DFT results

TiSe2 (R-3m), sheet, 2 layers by DFT (LDA) (remark: doubtful) → work function φ 5.61 eV
Ni2Ir8V (C2/m, No. 12) by DFT (r2SCAN) → calculated band gap E_g 0.00 eV
D019 GaFe3, Co-for-Ga substitution, 1 in 6 by DFT (r2SCAN) → lattice constant a 5.128 Å, lattice parameter c 4.277 Å, average of the 12 shortest interatomic distances from the doping site 2.586 Å, relative change in volume per atom -0.119 %
PdSc6Si2 (P31m, No. 157), Ge-for-Si substitution, 1 in 6 by DFT (r2SCAN) (remark: doubtful: the cells may differ in a second way, such as a distortion that only some of them made, so their differences needn't come from the stated change) → density of electronic states g(E) within roughly 0.4 eV on either side of the Fermi level 1.099 states/eV per atom
Au2Sr4BaO8 (I4/mmm, No. 139) by hybrid DFT (HSE06) → ⟨d_NN⟩ 2.201 Å, lattice constant a 8.432 Å, lattice parameter c 6.597 Å, mean Ba–neighbor distance (8 nearest neighbors) 2.728 Å, mean Sr–neighbor distance (8 nearest neighbors) 2.696 Å
AgBi2Se3Cl (P21/m) by DFT (r2SCAN) → calculated band gap E_g 0.64 eV
tetragonal CoRh2Sb, (1 0 0) slab, 7.9 Å film by hybrid DFT (HSE06) → net spin moment 0.66 μB per atom
Hf2TiNi2 (Immm) by PET-OMat-S (machine-learned potential) → G_H 31.36 GPa, VRH-averaged elastic modulus E 87.28 GPa, ν_VRH 0.392, polycrystalline longitudinal elastic wave velocity v_l 4.105 km s⁻¹, isotropic aggregate V_S 1.732 km s⁻¹, Debye temperature from elastic wave velocities 228.6 K
Ge5Te6 (C2/m, No. 12) by r2SCAN+rVV10+SOC → density of electronic states g(E) within roughly 0.4 eV on either side of the Fermi level 0.471 states/eV per atom
D03 AlCu3 by MS-PBEl → density of electronic states g(E) within roughly 0.4 eV on either side of the Fermi level 0.269 states/eV per atom
body-centered cubic vanadium metal by r2SCAN+SOC → density of electronic states g(E) within roughly 0.4 eV on either side of the Fermi level 1.611 states/eV per atom
Ir4TiLa2Ge3 (P-4m2, No. 115), neutral interstitial Ir, 30-atom cell, from the pure elements by SCAN+rVV10 (remark: doubtful: it includes the strain energy of another functional's geometry) → defect formation enthalpy ΔH_f 1.94 eV
InZnPt, (110)-oriented film, about 11 Å thick, with Al for the outermost In by DFT (LDA) (remark: doubtful: the k-mesh, or the interpolation on it, may be too coarse) → work function φ 4.31 eV
Au2CoSc3 (P4/mmm, No. 123), neutral antisite Au on the Sc sublattice (14-fold site), 24-atom cell by DFT (PBEsol) → average outward relaxation of the first-neighbor shell around the defect 0.028 Å, maximum displacement of a host atom from its unrelaxed position 0.056 Å
Ni4HfSi2 (P4_2/mnm, No. 136), neutral antisite Hf on the Ni sublattice, 28-atom cell by hybrid DFT (HSE06) → density of electronic states g(E) within roughly 0.4 eV on either side of the Fermi level 0.468 states/eV per atom
Co2ErSi2 (I4/mmm, No. 139), (1 0 0) slab, 7.6 Å film by DFT (PBEsol) → work function φ 4.16 eV
Ga2La2Mg, (100)-oriented film, about 8 Å thick (on the ordered crystal's own axes), with Si for the outermost Ga by DFT (PBEsol) → work function φ 2.59 eV
ThCrS3 (Pnma) by SevenNet-0 (machine-learned potential) (remark: not the ground state) → volume 20.8 Å3/atom
BaRuIrGe2 (I-4m2), (100) surface, 17.1 Å film by BLYP → density of electronic states g(E) within roughly 0.2 eV on either side of the Fermi level 0.482 states/eV per atom
Ag7Au3 (C2/m, No. 12) by DFT (r2SCAN) → min. internuclear distance 2.886 Å
TaNbMoP3 (P3m1), Hf substituting for Ta, 1 in 4 by DFT (PBEsol) → density of electronic states g(E) within roughly 0.4 eV on either side of the Fermi level 0.342 states/eV per atom
In5AgY3 (P31m, No. 157), neutral H interstitial defect, 27-atom cell by hybrid DFT (HSE06) → density of electronic states g(E) within roughly 0.4 eV on either side of the Fermi level 0.364 states/eV per atom
Sn2Zn2CaSr (P3m1, No. 156), (11-20) slab, 9.3 Å film by DFT (r2SCAN) → IP 3.59 eV
ErHCl (R-3m, No. 166), nanosheet, 1 layer by rVV10+SOC → net spin moment 0.83 μB per atom
AuO (I4_1/a, No. 88), (1 1 0) slab, 9.6 Å film by hybrid DFT (HSE06) → calculated E_g (direct) 0.483 eV
Mo6NbTi (P4/mmm, No. 123), Mn-for-Mo substitution (site 2 of 3), 1 in 24 by hybrid DFT (HSE06) → energy of substitution 2.62 eV
NdAlGe2 (P-3m1) by hybrid DFT (HSE06) → calculated band gap E_g 0.00 eV
Ni2RhTe6 (P-31m, No. 162), (10-10) slab, 17.5 Å film by r2SCAN+rVV10 → density of electronic states g(E) within roughly 0.2 eV on either side of the Fermi level 0.483 states/eV per atom
BiTi3 (C2, No. 5), neutral antisite Bi on the Ti sublattice (14-fold site), 32-atom cell, Ti-rich by hybrid DFT (HSE06) (remark: doubtful: it includes the strain energy of another functional's geometry) → defect formation enthalpy ΔH_f 2.15 eV
In2GaSb3 (P21), Cd substituting for Ga, 1 in 4 by r2SCAN+D3(BJ)-ATM (remark: doubtful: it includes the strain energy of another functional's geometry) → energy of substitution 0.58 eV
Ga6ZnMg5 (Immm, No. 71), (0 0 1) slab, 12.7 Å film by SevenNet-l3i5 (machine-learned potential) → surface formation energy 0.44 J/m2
ZnAl2Ir6Nb3Ca3 (F222, No. 22) by r2SCAN+SOC → volume 19.2 Å3/atom